Within r2SCAN shifted to the HSE06 gap, CaMg2AsP [P3m1] is found to have a calculated onset above band gap of 0.84 eV, an onset of direct absorption at 10 per μm of 3.04 eV, a direct absorption at 589 nm of 0.00 per μm and an efficiency of an ideal solar cell 0.5 μm thick by direct absorption of 4.3 %.
Within r2SCAN+rVV10, the 121Sb Mössbauer spectrum of La3IrSb [Pnma] is found to have an isomer shift against InSb (Sb) of 1.33 mm/s, a quadrupole coupling (Sb) of 0.93 mm/s, a field gradient Vzz (Sb) of -2.12 ×10²¹ V/m² and a field gradient's asymmetry (Sb) of 0.01.
C2H9NO6P2 [P-1, No. 2] was studied in r2SCAN+rVV10, where its energy above hull equals 76 meV/atom, its cohesive energy equals 4.34 eV/atom and its density equals 1.96 g/cm³.
Within r2SCAN meta-GGA, Ag8Sr3 [Immm, No. 71] is found to have a unscreened plasma energy of free electrons of 4.55 eV, a least unscreened plasma energy over polarisations of 3.81 eV, a lowest plasmon of 3.98 eV, a width of clear window above plasmon of 0.00 eV, a plasmonic quality −ε1/ε2 at 633 nm of 1.1 and a sunlight absorbed by an opaque piece of 30 %.
Within r2SCAN+rVV10, C6H3FeN2O5 [C2/c, No. 15] is found to have a bulk modulus of 31 GPa.
InPtRhTi [I-4m2, No. 119] was studied in r2SCAN meta-GGA, where its nearest neighbours (Rh–In) equals 2.78 Å, its nearest neighbours (Ti–Pt) equals 2.78 Å and its nearest neighbours (Ti–Rh) equals 2.78 Å.
Within r2SCAN meta-GGA, Zn3ZrY2 [P-3m1, No. 164] is found to have a field gradient Vzz (Y) of 0.99 ×10²¹ V/m², a field gradient's asymmetry (Y) of 0.14, a field gradient Vzz (Zr) of -2.11 ×10²¹ V/m², a field gradient's asymmetry (Zr) of 0.02, a quadrupole coupling size (Zr) of 8.96 MHz and a highest NQR line (Zr) of 2.69 MHz.
Tl6PoO12 [R-3, No. 148] was studied in r2SCAN meta-GGA, where its nearest neighbours (Po–O) equals 2.05 Å and its nearest neighbours (Tl–O) equals 2.15 Å.
Bi2SnPd7P2 [I4/mmm, No. 139] was studied in r2SCAN meta-GGA, where its unscreened plasma energy of free electrons equals 4.49 eV, its least unscreened plasma energy over polarisations equals 2.05 eV, its lowest plasmon equals 14.17 eV, its plasmonic quality −ε1/ε2 at 633 nm equals 0.56, its sunlight absorbed by an opaque piece equals 32 % and its daylight through a 10 nm film equals 21 %.
Within r2SCAN meta-GGA, ZrS2 [Fd-3m, No. 227] is found to have a mean Bader charge (Zr) of 2.20 e and a mean Bader charge (S) of -1.10 e.
ZnNi6Ti [P4/mmm, No. 123] was studied in r2SCAN meta-GGA, where its elastic constant (C11) equals 351 GPa, its elastic constant (C12) equals 88.6 GPa, its elastic constant (C13) equals 168 GPa, its elastic constant (C33) equals 280 GPa, its elastic constant (C44) equals 136 GPa and its elastic constant (C66) equals 59.2 GPa.
Tl3Ac [Pm-3m, No. 221] was studied in r2SCAN meta-GGA, where its absorption of a small sphere in water (400 to 700 nm) equals 17 μm²/μm³ and its absorption of a small sphere in water (700 to 1350 nm) equals 3.1 μm²/μm³.
Within r2SCAN+U+rVV10 shifted to the HSE06 gap, WRb2I2Br4 [I4/mmm, No. 139] is found to have a refractive index at 589 nm (across c) of 2.38 and a refractive index at 589 nm (along c) of 2.23.
IrSr8Ba2 [C2/m, No. 12] was studied in r2SCAN meta-GGA, where its volume equals 54.8 Å³/atom.
OsEu2H6 [Fm-3m, No. 225] was studied in r2SCAN meta-GGA, where its electron density of states mass equals 1.7 m_e, its effective density of conduction states at 300 K equals 5.6e+19 per cm³, its distance to the next conduction band of its spin equals 0.15 eV, its distance to the conduction bottom of the other spin equals 0.13 eV, its hole density of states mass equals 37 m_e and its effective density of valence states at 300 K equals 5.7e+21 per cm³.
Np3ScK4Se8 [R-3m, No. 166] was studied in r2SCAN+rVV10, where its magnetisation equals 0.30 T.
MgMn2Fe2P4O16 [P1, No. 1] was studied in r2SCAN+U, where its electron mass (at 20° from [1−10]) equals 4.4 m_e and its electron mass (at 7° from [110]) equals 8.1 m_e.
La5AsS4 [I4/mmm, No. 139] was studied in r2SCAN+rVV10, where its colour CIELAB (L*) equals 48, its colour CIELAB (a*) equals 10, its colour CIELAB (b*) equals -9 and its colour CIELAB (C*) equals 13.
Cs2PoBr6 [Fm-3m, No. 225] was studied in r2SCAN+rVV10, where its calculated least direct gap equals 3.01 eV and its calculated band gap with spin-orbit coupling equals 1.99 eV.
C20H13ClN2O3S [P-1, No. 2] was studied in r2SCAN+rVV10, where its volume equals 10.4 Å³/atom.
Within r2SCAN meta-GGA, MnRhP [Pnma] is found to have a field gradient Vzz (Mn) of -2.09 ×10²¹ V/m², a field gradient's asymmetry (Mn) of 0.09, a quadrupole coupling size (Mn) of 16.7 MHz, a highest NQR line (Mn) of 4.99 MHz, a field gradient Vzz (Rh) of -0.50 ×10²¹ V/m² and a field gradient's asymmetry (Rh) of 0.56.
GaRhHf4 [I422, No. 97] was studied in r2SCAN meta-GGA, where its mean Bader basin volume (Hf) equals 18.3 Å³, its mean Bader basin volume (Rh) equals 22.6 Å³ and its mean Bader basin volume (Ga) equals 19.8 Å³.
Within r2SCAN meta-GGA, Sn2CoZr6 [P-62m, No. 189] is found to have a wavelength (dip in reflectance) of 390 nm and a reflectance (dip in reflectance) of 44 %.
TiICl2 [Amm2, No. 38] was studied in r2SCAN+U+rVV10, where its hole mass (along a) equals 1.2 m_e, its hole mass (along b) equals 13 m_e and its hole mass (along c) equals 23 m_e.